With HSE12, we obtain for Co5PtCu (I4mm) a theoretical bandgap of 0.00 eV.
With evGW@r2SCAN, we obtain for ZrMoWO8 (Cm) (under 6 GPa) a theoretical bandgap of 5.38 eV.
With DFT-HSE06, we obtain for TiNb2 (Cmcm) (+2% biaxial strain in the (100) plane, other dimensions held) a theoretical bandgap of 0.00 eV.
Calculations on ordered Mg0.5Zn0.5SnAs2 (Aem2) with DFT-HSE06 yield a theoretical bandgap of 0.57 eV.
With DFT (LDA), we obtain for Zr2CoRuSi2 (C2/m) a theoretical bandgap of 0.00 eV.
With HISS, we obtain for MnNiSn (P63/mmc) (on the lattice of MnNiGe) a theoretical bandgap of 0.00 eV.
With DFT-r2SCAN, we obtain for VBSbO (P4/nmm) (on the lattice of VBAsO) a theoretical bandgap of 0.00 eV.
Calculations on Nb2Co3Cu (R-3m) (ε_biax = +2% in the (10-10) plane) with MVS yield a theoretical bandgap of 0.00 eV.
With DFT-PBEsol, we obtain for PdCu6Ge (P-6m2) a theoretical bandgap of 0.00 eV.
With DFT (LDA), we obtain for gray As (R-3m) (+1% uniaxial strain along [1-100]) a theoretical bandgap of 0.00 eV. As measured, unstrained As (amorphous) has a band gap of 1.18 eV (300 K).
With rVV10, we obtain for C10H8FNO2S (P-1) a theoretical bandgap of 3.94 eV.
With DFT-HSE06, we obtain for ordered Cs1.5K0.5PdH2 (Amm2) (constrained to the Cs3RbPd2H4 lattice) a theoretical bandgap of 1.72 eV.